Calculations on L10 AuCu (P4/mmm) with r2SCAN+SOC yield a density of states within about 0.4 eV of the Fermi level of 0.297 states/eV per atom.
With r2SCAN, we obtain for the neutral point defect Biᵢ in Mg₂BiN (R-3m) (28-atom cell) a largest shift of a host atom of 1.326 Å.
With MACE-MPA-0 (machine-learned potential), we obtain for the (100) surface of V2Co2Au (P4/mbm) (13.6 Å film) a surface energy of 2.18 J/m2.
Calculations on BaCaAl₄Se₄Te₄ (C222) with PBEsol yield a volume of 29.6 Å³/atom.
With r2SCAN+rVV10, we obtain for Sr₄Zn (I4/mmm) a density of states within about 0.4 eV of the Fermi level of 1.030 states/eV per atom.
Calculations on the point defect Sn_Y (site 1 of 2) in cubic Y₂O₃ (Ia-3) (1 in 16) with TASK yield a net spin moment of the cell of 1 μB and a largest spin moment on one atom of 0.374 μB.
With r2SCAN+rVV10, we obtain for YbNi₂P₂ (I4/mmm) a theoretical band gap of 0.00 eV.
With r2SCAN, we obtain for MoPt₄Ni₃ (C2/m) a density of states within about 0.4 eV of the Fermi level of 1.062 states/eV per atom and a largest spin moment on one atom of 0.968 μB.
Calculations on the (110) surface of MgFeIr2 (Fm-3m) (8.5 Å film) with r2SCAN yield a net moment of 1.04 μB/atom.
With MS1, we obtain for the point defect Ir_Pt in RhPt₃Al₄ (R3) (1 in 12) (remark: doubtful: it includes the strain energy of another functional's geometry) a substitution energy of 0.74 eV.
With r2SCAN+rVV10, we obtain for 4Hb-TaS2 (P63/mmc) a lattice constant a of 3.344 Å and a lattice constant c of 23.92 Å. As measured, it has a = 3.332, c = 23.62 Å (4Hb).
With r2SCAN, we obtain for a neutral Y-on-Ga antisite (5-fold site) in YGa6 (P4/nbm) (28-atom cell) a mean outward shift of the defect site's first shell of neighbours of 0.341 Å and a largest shift of a host atom of 0.690 Å.
With PBEsol, we obtain for the (010) surface of HgZn2O3 (Fdd2) (10.2 Å film) an ionization energy of 5.76 eV.
With PBEsol, we obtain for LuAlSi(100) surface (Cmcm) (7.9 Å film) a work function of 3.81 eV.
Calculations on the neutral point defect Laᵢ in LaRuIrP₂ (P4/nmm) (30-atom cell, from the pure elements) with PBEsol yield a defect formation energy of 6.46 eV.
Calculations on HfAuAl(11-20) surface (P-6m2) (8.8 Å film) with r2SCAN yield a work function of 4.66 eV.
With PBE0, we obtain for the point defect Bi_Sr in orthorhombic perovskite SrZrO₃ (Pnma) (1 in 8) (remark: doubtful: the result may have an error that comes from the set-up or the analysis) a largest spin moment on one atom of 0.190 μB.
With PBEsol, we obtain for the point defect As_Te (next to 5 Pb and 1 Sn) in Pb₃Sn₂HgTe₆ (Pm) (1 in 12) a density of states within about 0.4 eV of the Fermi level of 0.353 states/eV per atom.
With PBEsol, we obtain for Ti5In (Amm2) a density of states within about 0.2 eV of the Fermi level of 1.235 states/eV per atom, a shear modulus (Hill average) of 27.29 GPa, a Young's modulus (Hill average) of 75.94 GPa, a Poisson's ratio (Hill average) of 0.391, a longitudinal speed of sound in a polycrystal of 5.208 km/s and a transverse speed of sound in a polycrystal of 2.201 km/s.
Calculations on the point defect Bi_Sn (5-fold site) in SrRh₂Sn₂ (Cmme) (1 in 12) with HSE06 yield a substitution energy of 0.62 eV.
Calculations on the (110) surface of Rh3PtAl4 (P4/mmm) (6.2 Å film) with HSE06 yield a work function of 4.88 eV.
Calculations on BaAgVTe₃ (P2₁/m) with HSE06 yield a net moment of 0.33 μB/atom.
With LDA, we obtain for Zr₅Te₄(001) surface (I4/m) (3.8 Å film) (remark: doubtful: the gap is so narrow that the bands may be crossed or inverted) a theoretical smallest direct gap of 0.131 eV.
With r2SCAN, we obtain for MoMnIrSi(110) surface (F-43m) (6.3 Å film) (remark: doubtful) a net moment of 0.58 μB/atom.